Task: estimate the r2SCAN+D3(BJ)-ATM result for a 2D sheet of MoReS3Te (Pmn21) (1 layer) (remark: doubtful: the differences between the cells may be largely numerical noise or rounding).
Answer: density of states within about 0.2 eV of the Fermi level 0.635 states/eV per atom